First-principles data

formula  space group  functional  result
IrEu2H5  I4mm  r²SCAN+U  mean Eu spin moment together with the spin it induces in its surroundings 7 μB
C16H24N2NiO10S2  P-1  r²SCAN+rVV10  2p orbital population per N atom (occupied states) 2.2; DOS-weighted average of E − E_VBM over occupied N 2p states -6.73 eV; 1s orbital population per H atom (occupied states) 0.6; DOS-weighted average of E − E_VBM over occupied H 1s states -6.38 eV; 3d orbital population per Ni atom (occupied states) 8.2; DOS-weighted average of E − E_VBM over occupied Ni 3d states -1.17 eV
CeAg2In  Fm-3m  DFT (r2SCAN)  average net Bader charge per Ce atom 1.44 e; average net Bader charge per Ag atom -0.65 e; average net Bader charge per In atom -0.15 e
AlMn5W2B2  P4/mbm  DFT (r2SCAN)  site-resolved magnetic moment (W) -0.35 μB; site-resolved magnetic moment (Al) -0.03 μB; site-resolved magnetic moment (B) -0.11 μB